First-principles data

Crystal & System & Method & Remark & Result \\
\hline
theta-Al2O3 & vacancy-vacancy pair (V_{Al}–V_{O}), charge 0, spin 1/2, on the Al site with 4 O at a mean 1.77 Å and the O site with 3 Al at a mean 1.83 Å, about Cs symmetry, nucleus: Al with 6 O at 1.85 to 2.04 Å, 1.89 Å from the atom with the most spin, mean of 2 alike & r²SCAN on HSE06 geometries & - & quadrupole coupling eQVzz/h of ²⁷Al 3.19 MHz; net spin on the atom (in its Voronoi cell) -0.006 electrons \\
the reaction Ir(PF3)3* → Ir(PF3)2* + PF3* on Al/Ir-terminated IrAl(110) & - & harmonic transition-state theory on RPBE//rev-vdW-DF2 & a lower path, on which other bonds change too, may exist & log10 of the forward rate constant in s⁻¹ (200 °C) 7.5; log10 of the forward rate constant in s⁻¹ (300 °C) 8.7; log10 of the forward rate constant in s⁻¹ (400 °C) 9.5; log10 of the backward rate constant in s⁻¹ (300 °C, per site at unit coverages) -0.6 \\
single gas-phase pair of neutral Al and Pt atoms & lowest electronic state found, head-on collision, by centre-of-mass energy & scalar-relativistic PBE0 & not checked against measurements & distance of closest approach (at 300 eV) 0.796 Å; distance of closest approach (at 1000 eV) 0.564 Å; distance of closest approach (at 3000 eV) 0.3927 Å \\
reaction SiOH* → OH* + Si* on Si-terminated tetragonal MoSi2(112) & - & optB88-vdW//rev-vdW-DF2 & the same calculation in rev-vdW-DF2 missed its lab check; the surface itself rearranges & activation barrier from the adsorbed reactant 0.60 eV \\
BH2Cl adsorbed on the Mo(110) surface & - & rev-vdW-DF2 & - & shortest bond from adsorbate B to surface Mo 2.29 Å; shortest bond from adsorbate H to surface Mo 1.96 Å; shortest bond from adsorbate Cl to surface Mo 2.54 Å; B-H bond length within the adsorbate 1.28 Å; B-Cl bond length within the adsorbate 1.89 Å \\
β-ZrF4(-111) & reaction Zr(OCH3)* + F* + CH3OH(g) → Zr(OCH3)2* + HF(g) at a top Zr atom (originally bonded to 6 F), 1.80 nm² cell & r²SCAN+rVV10 & not checked against measurements & reaction energy of the ligand's uptake 0.29 eV \\
Al(N(CH3)2)Cp* → Al(N(CH3)2)* + Cp* on Al/Rh-terminated RhAl(110) (* = adsorbed) & - & optB88-vdW//rev-vdW-DF2 & the same calculation in rev-vdW-DF2 missed its lab check; no saddle, and the path may rise further & energy of the proposed path's top above the adsorbed reactant 0.23 eV \\
layer-ordered wurtzite AlN with Sc on 50% of cation sites, all in every second (0001) cation layer & stress-free, Al24Sc24N48 cell, single domain & HSE06 hybrid DFT & - & elastic constant C11 283 GPa; elastic constant C12 125 GPa; elastic constant C13 133 GPa; elastic constant C33 200 GPa; elastic constant C44 78 GPa \\